| Formula | Symmetry | Theory | Static ε_r |
|---|---|---|---|
| CsPbPO4 | Pnma | r²SCAN | 16.3 |
| Sr3Ga3SbSi2O14 | P321, trigonal | r²SCAN | 12.5 |
| CaZnFe(AsO4)2(O2) | P-1, triclinic | r2SCAN+U and HSE06 | 13.4 |
| bismuth indium telluride BiInTe | Pnma, orthorhombic | r2SCAN and r2SCAN+rVV10 | 18.3 |
| LaYO2Te | I4mm | r²SCAN | 22.1 |
| Ag2ZnSiTe4 | I-42m | r2SCAN and r2SCAN+rVV10 | 11.9 |
| K2Cu3(SeO3)4 | P-1, triclinic | r2SCAN and HSE06 | 7.6 |
| Sr4Se3S | P4/mmm, tetragonal | r2SCAN and r2SCAN+rVV10 | 10.4 |
| FeV3O8 | Cm | r2SCAN+U and HSE06 | 22.4 |
| Cs2SiAs2 | Ibam, orthorhombic | r2SCAN and r2SCAN+rVV10 | 9.2 |
| silver chromium tin sulfide AgCrSnS3 | Cmcm, orthorhombic | r2SCAN and PBEsol+U | 22.1 |
| Y2(CO3)3 | I213 | r²SCAN | 7.3 |
| Mn2V3O8 | C2/m | r2SCAN+U and HSE06 | 26.6 |
| nickel aluminum sulfide NiAl2S4 | Imma, orthorhombic | r2SCAN and HSE06 | 11.0 |
| (NH4)2SrFe(CN)6 | P21/c | r2SCAN and r2SCAN+rVV10 | 5.8 |
| CaPtGeO6 | P-31c, trigonal | PBEsol+U | 28.9 |